First-principles data

the reaction Ru(OH)* → RuO* + H* on Al/Ru-terminated RuAl(110) by rev-vdW-DF2 (remark: this method puts whole depositions too far uphill) -> reaction energy at infinite separation of the adsorbed species -0.03 eV